DFT results

Within HSE06, orthorhombic calcium magnesium selenide (CaMgSe2) (space group No. 38) is found to have an enthalpy of formation of -1.71 eV atom⁻¹.
Bromine incorporated on the selenium sublattice (Br_Se) (3-fold site) in orthorhombic AgSe3I (space group No. 53) (1 in 24) was studied in HSE06, where its theoretical largest spacing between adjacent energy levels near the Fermi level equals 1.127 eV, its theoretical gap between the highest occupied and lowest unoccupied levels equals 1.127 eV, its total spin moment per cell equals 1 μ_B and its maximum atom-resolved spin moment equals 0.395 μ_B.
Within PBEsol, the (100) surface of SrBe2PAs (space group I4mm) (7.4 Å film) (remark: doubtful: the cells may differ in a second way, such as a distortion that only some of them made, so their differences needn't come from the stated change) is found to have an electron affinity of 3.73 eV.
Within r2SCAN+rVV10, the tetragonal Fe-Co-Ni compound Fe3Co3Ni(110) surface (space group No. 107) (8.7 Å film) is found to have a magnetization M of 2.14 μ_B/atom.